Computed values

[DFT-r2SCAN] Au7AgPdSn3 in Imm2: volume per atom = 18.6 A^3/atom
[DFT-r2SCAN] V5Si3 in No. 140: electronic DOS in a window of about ±0.4 eV centered on the Fermi energy = 0.703 states/eV per atom, G_H = 129.7 GPa, VRH-averaged elastic modulus E = 322.1 GPa, elastic stiffness c11 = 428.1 GPa, elastic stiffness c12 = 111.3 GPa, elastic stiffness c13 = 104.8 GPa; vs observed: shear modulus = 101 GPa, Young's modulus = 257 GPa (D8m)
[Stillinger-Weber (force field)] ZnSe in No. 186, -2.4% uniaxial deformation along [11-20], cell otherwise fixed: E_strain = 4.138 meV per atom, σ_uniaxial (tensile > 0) = -2.525 GPa
[BLYP] AgAuZnSiS4 in No. 82, +1% biaxial strain parallel to (001): calculated smallest valence-to-conduction band gap at the same k-point = 0.834 eV